compound & symmetry & case & method & remark & result \\
\hline
CoGe$_2$ (cobalt digermanide) & P$\bar{6}$2m, no. 189 & - & mTASK & - & electronic density of states near the Fermi level (within about 0.2 eV) 0.427 states/eV per atom; largest single-site spin moment (m$_{max}$) 1.411 Bohr magnetons \\
Pd1 Rh2 Ti3 & P4/mmm, no. 123 & - & r²SCAN & - & electronic density of states near the Fermi level (within about 0.2 eV) 0.812 states/eV per atom; spin polarization near E$_F$ 22.35 %; largest single-site spin moment (m$_{max}$) 0.735 Bohr magnetons; isotropically averaged Drude plasma energy 3.999 eV; intraband plasma frequency ω$_p$ (E ∥ ab) 4.310 eV; ω$_p$ ∥ c 3.290 eV \\
Sc3Pd2Ga3Si & P-62m & on the lattice of Sc3Pd2Al3Si & HSE & doubtful & electronic density of states near the Fermi level (within about 0.2 eV) 0.220 states/eV per atom \\
Fe2 Na2 O1 Te2 & I4/mmm, no. 139 & - & PBEsol+SOC & - & electronic density of states near the Fermi level (within about 0.2 eV) 0.555 states/eV per atom; largest single-site spin moment (m$_{max}$) 3.371 Bohr magnetons; maximum absolute m$_{orb}$ over all atomic sites 0.079 Bohr magnetons \\
Pt2 S2 Se4 Zr1 & P3m1, no. 156 & [11$\bar{2}$0]–[1$\bar{1}$00] shear strain: +1.5% & rVV10 & - & electronic density of states near the Fermi level (within about 0.2 eV) 0.142 states/eV per atom; strain-induced change in total energy 0.778 meV per atom; shear stress τ 0.748 GPa \\
LaSc3S4 & Pm-3m & - & MS2 & - & electronic density of states near the Fermi level (within about 0.2 eV) 0.565 states/eV per atom \\
In3 Sn2 & P$\bar{3}$m1, no. 164 & - & LDA (VWN) & - & electronic density of states near the Fermi level (within about 0.2 eV) 0.493 states/eV per atom \\
Al2 As2 In1 N1 & Immm, no. 71 & - & DFT-LDA & - & electronic density of states near the Fermi level (within about 0.2 eV) 0.265 states/eV per atom \\